Calculated properties

prereaction complex for the ligand exchange HfHI₃(g) + AlH₃(g) → HfH₂I₂(g) + AlH₂I(g), calculated as a singlet by ωB97X-D3(BJ) -> hafnium–iodine distance for the bond that the reaction cleaves 2.66 Å, Hf–I Mayer BO (bond cleaved in the reaction) 1.22, aluminum–hydrogen distance for the bond that the reaction cleaves 1.67 Å, Al–H Mayer BO (bond cleaved in the reaction) 0.57, Hf–H separation for the bond created by the reaction 2.08 Å, Mayer bond index of the Hf-H bond that the reaction creates 0.37
ligand redistribution HfH₂I₂(g) + SiH₄(g) → HfH₃I(g) + SiH₃I(g) by ωB97X-D3(BJ) -> reacting Hf-I bond length in reactant 1 2.65 Å, BO_Mayer(Hf–I) of the reacting bond in reactant 1 1.20, Hf Hirshfeld charge (first reactant) 0.55 e, r(Si-H) for the reacting bond of reactant 2 1.48 Å, MBO of the reacting Si–H bond in reactant 2 0.96, q(Si) (Hirshfeld, second reactant) 0.29 e